Simulation summary

HfRu3C (Pm-3m), P substituting for C, 1 in 8
functional: r2SCAN+SOC
density of states within about 0.4 eV of the Fermi level: 0.322 states/eV per atom

Hf3ZrRh2 (P4mm, tetragonal)
functional: DFT (LDA)
density of states within about 0.4 eV of the Fermi level: 0.820 states/eV per atom

TiAl (Pmma, orthorhombic), zirconium on the titanium site (ZrTi) (next to 6 Al and 6 Ti), substituted fraction x = 1/16
functional: DFT-PBEsol
density of states within about 0.4 eV of the Fermi level: 0.973 states/eV per atom

Fe14CoPt (Pm-3m), neutral Co-on-Fe antisite (site 1 of 3), 32-atom cell
functional: DFT-PBEsol
density of states within about 0.4 eV of the Fermi level: 0.816 states/eV per atom
spin polarisation near the Fermi level: 6.05 %
net spin moment of the cell: 72.87 μB
largest spin moment on one atom: 2.597 μB

Co2NiCuAl4 (Pmm2, orthorhombic), iridium on the cobalt site (IrCo) (site 1 of 2), substituted fraction x = 1/8
functional: DFT-PBEsol
density of states within about 0.4 eV of the Fermi level: 0.404 states/eV per atom

Ta9Zn2Pd25 (C2, monoclinic), far configuration
functional: hybrid DFT (HSE06)
density of states within about 0.4 eV of the Fermi level: 0.312 states/eV per atom

La3Pt4Zn4 (C2/m, monoclinic), neutral lanthanum self-interstitial (La_{i}), 33 atoms/cell
functional: r2SCAN+SOC
density of states within about 0.4 eV of the Fermi level: 0.513 states/eV per atom

RaIrPtSe6 (P312, trigonal)
functional: DFT (r2SCAN)
density of states within about 0.4 eV of the Fermi level: 0.755 states/eV per atom

MgLaCu2Ga2 (C2/m, monoclinic)
functional: DFT (LDA)
density of states within about 0.4 eV of the Fermi level: 0.548 states/eV per atom

Sc3Mn2IrSnGe2 (Amm2, orthorhombic)
functional: DFT (r2SCAN)
density of states within about 0.4 eV of the Fermi level: 0.484 states/eV per atom
spin polarisation near the Fermi level: -13.05 %
largest spin moment on one atom: 3.735 μB
energy of mixing from Sc3Mn2IrGe3 and Sc3Mn2IrSn3 in the Amm2 structure: 20.31 meV/atom

ScRuGa (P-62m, hexagonal), neutral ruthenium on the gallium site (RuGa) (next to 3 Ru and 6 Sc), 27 atoms/cell
functional: rMS-RPBEl
density of states within about 0.4 eV of the Fermi level: 0.566 states/eV per atom

(100)-oriented TiCu4 surface (Pnma, orthorhombic), thickness t = 4.5 Å
functional: DFT-PBEsol
density of states within about 0.4 eV of the Fermi level: 0.632 states/eV per atom

NbWTi2C4 (R-3m, rhombohedral)
functional: rev-vdW-DF2
density of states within about 0.4 eV of the Fermi level: 0.352 states/eV per atom

LaRuIn5 (P4/mmm, tetragonal)
functional: DFT-PBEsol
density of states within about 0.4 eV of the Fermi level: 0.439 states/eV per atom

β-W-type Nb3In, gold on the niobium site (AuNb), substituted fraction x = 1/24
functional: hybrid DFT (HSE06)
density of states within about 0.4 eV of the Fermi level: 0.777 states/eV per atom

Hf2Ta2Se7Te (Pm)
functional: r2SCAN+D3(BJ)
density of states within about 0.4 eV of the Fermi level: 0.359 states/eV per atom

CaTi2O4 (Cmcm, orthorhombic), antimony on the calcium site (SbCa), substituted fraction x = 1/6
functional: r2SCAN+D3(BJ)-ATM+SOC
density of states within about 0.4 eV of the Fermi level: 0.430 states/eV per atom

CaMgCu2P2 (P-3m1, trigonal)
functional: DFT-PBEsol
density of states within about 0.4 eV of the Fermi level: 0.104 states/eV per atom

Al5N4As (Cm, monoclinic), carbon on the nitrogen site (CN) (site 1 of 2), substituted fraction x = 1/12
functional: BLYP
density of states within about 0.4 eV of the Fermi level: 0.043 states/eV per atom

orthorhombic MnNiGe, neutral germanium on the manganese site (GeMn), 24 atoms/cell
functional: HSE12s
density of states within about 0.4 eV of the Fermi level: 0.329 states/eV per atom
spin polarisation near the Fermi level: -8.27 %
net spin moment of the cell: 26.72 μB
largest spin moment on one atom: 4.237 μB

TaNb6C3N4 (Cm, monoclinic)
functional: rMS-RPBEl
density of states within about 0.4 eV of the Fermi level: 0.468 states/eV per atom

Nb4MoS10 (R3m), neutral S vacancy (site 5 of 10), 45-atom cell
functional: r2SCAN+D3(BJ)-ATM
density of states within about 0.4 eV of the Fermi level: 0.524 states/eV per atom

HfAgZn14 (Amm2), neutral Ag-on-Zn antisite (next to 11 Zn), 32-atom cell
functional: mTASK
density of states within about 0.4 eV of the Fermi level: 0.252 states/eV per atom

D022 VNi3 (I4/mmm)
functional: TM
density of states within about 0.4 eV of the Fermi level: 0.814 states/eV per atom

TaNb2MoAs4 (P1)
functional: DFT-PBEsol
density of states within about 0.4 eV of the Fermi level: 0.387 states/eV per atom
shear modulus (Hill average): 102.0 GPa
Young's modulus (Hill average): 258.8 GPa
highest zone-centre vibration of the computed cell: 299.5 cm⁻¹
energy of mixing from NbMoAs2 and TaNbAs2 in the Pc structure: 1.247 meV/atom
Poisson's ratio (Hill average): 0.269

Pt5PdZn2 (Pbam, orthorhombic), mercury on the zinc site (HgZn), substituted fraction x = 1/8
functional: hybrid DFT (HSE06)
density of states within about 0.4 eV of the Fermi level: 0.652 states/eV per atom

FeMoCo16 (C2/m, monoclinic)
functional: HISS
remark: doubtful: the cells may be in different spin or electronic states, so their differences needn't come from the stated change
density of states within about 0.4 eV of the Fermi level: 0.217 states/eV per atom
spin polarisation near the Fermi level: 21.86 %
largest spin moment on one atom: 3.263 μB

Cr8C5P3 (C2, monoclinic)
functional: DFT-PBEsol
density of states within about 0.4 eV of the Fermi level: 0.547 states/eV per atom

Sc2PdCu (Fm-3m, cubic), neutral interstitial oxygen atom (O_{i}), 32 atoms/cell
functional: hybrid DFT (HSE06)
density of states within about 0.4 eV of the Fermi level: 0.505 states/eV per atom

PtCu5 (Cm, monoclinic)
functional: HSE03
density of states within about 0.4 eV of the Fermi level: 0.280 states/eV per atom

rock salt GaTe
functional: DFT (LDA)
density of states within about 0.4 eV of the Fermi level: 0.389 states/eV per atom

ScNi8Au3 (R3m), neutral Ni vacancy (site 2 of 4), 36-atom cell
functional: DFT-PBEsol
density of states within about 0.4 eV of the Fermi level: 1.181 states/eV per atom